DFT results

transition-state theory on rev-vdW-DF2//r2SCAN+rVV10 gives the reaction HfCp(NMe2)3 → C11H22HfN3* + H* (by C-H scission; HfCp(NMe2)3 = (cyclopentadienyl)tris(dimethylamido)hafnium) at a full inhibitor layer of isopropanol (bound by iPrOH → C3H7O* + ½ H2; 3.8 per nm²) on clean (0001) surface of ruthenium (1.57 nm² supercell, gas pressure 10 Pa) (remark: not checked against measurements; assumes that the H is carried off; the inhibitors move aside, over an unknown barrier; with estimated vibrations) a log10 of the site-normalized net reaction rate in s⁻¹ at 150 °C, with competing channels neglected of -15.2, a log10 of the site-normalized net reaction rate in s⁻¹ at 250 °C, with competing channels neglected of -13.6 and a log10 of the site-normalized net reaction rate in s⁻¹ at 350 °C, with competing channels neglected of -12.5.

TASK on r2SCAN+rVV10 geometries gives 2H-MoS2 (P63/mmc) with 6.25% of the S atoms replaced by P (2.3×10²¹ cm⁻³) (neutral dopants periodically arranged in the layered bulk, cell fixed to the undoped r2SCAN+rVV10 one, spin-orbit interaction omitted) (remark: not checked against measurements) a doping-induced valence band edge shift (aligned at the host cores) of 0.333 eV, a fraction of spectral weight preserved at the valence band edge of 81 %, a P-projected weight of the valence-band edge of 12 %, a ΔE_CBM (doped minus undoped, host cores aligned) of 0.039 eV, a fraction of spectral weight preserved at the conduction band edge of 90 % and a P character of the CBM of 0.5 %.

r2SCAN with half a core hole predicts that an O atom (neighbours Ga at 1.80 Å (which has 4 O), Zn at 1.95 Å (4 O), Ga at 1.95 Å (5 O)) in amorphous InGaZnO4 of low density (5.24 g/cm³) (defect-free, quenched sample 2, 1 eV broadening, energy scale calibrated to ZnO's measured peak) (remark: such values missed their lab check; a learned potential made the glass) has a X-ray absorption onset E_onset at the O K edge (0.25 Mb criterion) of 532.67 eV, a normalized first moment of the O K-edge XAS spectrum over 528–548 eV of 538.90 eV and an energy of the sole O K-edge XANES peak of 535.6 eV.

HSE06+D3(BJ)//r2SCAN+rVV10 predicts that Mo_n (n = 4) on bare rutile-phase TiO2(110) (not reacted with the substrate) (remark: the same calculation in r2SCAN+rVV10 missed its lab check; the program warned about an electronic state; depends on the slab's thickness) has an energy of the heaped or upright form less the flat-lying form of 0.40 eV.

r2SCAN+rVV10 predicts that MoCl5 adsorbed on a full inhibitor layer of butanethiol (bound by BuSH → C4H9S* + ½ H2; 5.6 per nm²), less one molecule per cell, on bare TiN(100) slab (surface cell area 1.78 nm²) (remark: not checked against measurements; the adsorbed precursor is ionized, so this holds only at about one per cell; the reference layer relaxed to a lower form) has an energy change on adsorption of the intact molecule (negative if bound) of -1.16 eV.

HSE06 gives Ca2Pd3Sb4 (#139) (crystal structure from r2SCAN) a G/A (ballistic) across (001) of 0.114 ×10¹⁵ S/m², a G/A (ballistic) across (100) of 0.430 ×10¹⁵ S/m², a G/A (ballistic) across (110) of 0.468 ×10¹⁵ S/m², a G/A (ballistic) across (101) of 0.429 ×10¹⁵ S/m² and a G/A (ballistic) across (111) of 0.467 ×10¹⁵ S/m².

PBE0-D3(BJ)//ωB97X-D3(BJ) gives the gas-phase dissociation HfCp(NMe2)3 → HfCp(NMe2)2 + NMe2 (remark: not checked against measurements) a ΔE_diss(0 K) of 3.73 eV.

r2SCAN gives interstitial H in amorphous In-Sn-Zn oxide (In:Sn:Zn = 3:1:2) (145-atom sample no. 4) (remark: a learned potential made the glass; not checked against measurements; the RPA puts such levels lower in energy) an E_c − E(+1/-1) between the ground-state sites of the two charge states (q = -1: hydride only) of -1.22 eV.

scalar-relativistic r2SCAN gives an isolated pair of neutral Ar and Ca atoms (lowest electronic state found, relative to the separate atoms) (remark: not checked against measurements) an interatomic potential at 0.2 Å of 7097.1 eV, an interatomic potential at 0.25 Å of 4564.2 eV, an interatomic potential at 0.3 Å of 3071.8 eV, an interatomic potential at 0.35 Å of 2108.0 eV, an interatomic potential at 0.4 Å of 1499.3 eV and an interatomic potential at 0.45 Å of 1103.6 eV.

r2SCAN+rVV10 predicts that a 5-layer stack of MoS2 in AbA BcB AbA BcB CaC stacking (sites lettered from the bottom, anions in capitals) has a vertical distance between the adjacent surface atomic planes of layers 1 and 2, counted from the bottom of 3.101 Å, a vertical distance between the adjacent surface atomic planes of layers 2 and 3, counted from the bottom of 3.094 Å, a vertical distance between the adjacent surface atomic planes of layers 3 and 4, counted from the bottom of 3.093 Å and a vertical distance between the adjacent surface atomic planes of layers 4 and 5, counted from the bottom of 3.102 Å.

r2SCAN+rVV10 predicts that the etch step (*O)3Si(CH3) + HF(g) + NH3(g) → (*O)2SiF(CH3) + *OH + NH3(g) (HF breaking the Si-O back bond, with NH3 as the proton's relay) on amorphous SiO2 with 4.1 Si-CH3 per nm² (at the Si that starts bonded to O at 1.61, O at 1.64, O at 1.66 and C at 1.84 Å, whose 1.66 Å bond breaks, 1.45 nm² cell) (remark: one patch of a glass that a learned potential made; one site of one small amorphous model) has a ΔZPE‡ (relative to the adsorbed state) of 0.01 eV, a ΔZPE (separated reactants → TS) of 0.17 eV and a ΔE_ZPE (coadsorption of both molecules, before reaction) of 0.16 eV.

RPBE//r2SCAN+rVV10 gives the ligand transfer O* + Hhfac → O-H* + hfac*, which hands hfac to a top Al atom (originally bonded to 3 O) on amorphous Al2O3 with an unpassivated surface (1.11 nm² supercell) (remark: not checked against measurements; one patch of a glass that a learned potential made) an adsorption energy before reaction (negative if bound) of 0.00 eV, a ΔE from the separated reactants to the product of -1.76 eV and a reaction energy (from the separated reactants to the product, in the surface's lowest form found) of -1.82 eV.

CCSD(T)//PBE0-D3(BJ) gives the gas-phase reaction Ga(OiPr) → Ga(OH) + propene (remark: not checked against measurements) a one-step activation enthalpy at 298 K of 265.4 kJ/mol.

PBEsol on HSE06 geometries predicts that As on Si's site next to a vacancy of Si in diamond cubic Si (Fd-3m) (charge 0, spin 1/2, about Cs symmetry, nucleus: Si with 4 Si at 2.35 to 2.36 Å, 3.83 Å from the atom with the most spin, mean of 2 alike) has a net spin within the atom's Voronoi cell of 0.035 electrons.

PBEsol on r2SCAN+rVV10 geometries gives (001)-oriented polar orthorhombic Hf0.5Zr0.5O2 (space group Pca2_1) between short-circuited (110)-oriented molybdenum electrodes (8 cation planes thick, ordered alloy, bcc Mo strained to fit the film, abrupt single-domain model, polarization counted from cubic fluorite, with 1/2 O removed and 1/2 N added for each outermost cation at its top interface) (remark: not checked against measurements; such voltages were far off in lab checks, mostly with the wrong sign) a built-in voltage (Φ_Bn,top − Φ_Bn,bottom)/q at D = 0 of -0.08 V.

a collision-limit estimate on ωB97M(2)//PBE0-D3(BJ) predicts that the gas-phase reaction Ag(iPr-fmd) → Ag + iPr-fmd (iPr-fmd: N,N'-diisopropylformamidinato) (remark: not checked against measurements) has a log10(k∞,max/s⁻¹) at 200 °C of -6.2, a log10(k∞,max/s⁻¹) at 300 °C of -2.1 and a log10(k∞,max/s⁻¹) at 400 °C of 0.8.